r2SCAN + SOC run on rhombohedral Y₂Fe₁₇N₃ finished: MAE density = -0.49 MJ/m³, magnetocrystalline energy = -0.049 meV per magnetic atom, spin contribution to the magnetization = 1.88 T [measured: Y2Fe17N3 (phase not stated): magnetic anisotropy constant = -1.1 MJ/m³, saturation magnetisation = 1.47 T]
r2SCAN + SOC run on monoclinic MoNiPt₆ in C2/m finished: MAE density = 1.18 MJ/m³, magnetocrystalline energy = 0.87 meV per magnetic atom, spin contribution to the magnetization = 0.15 T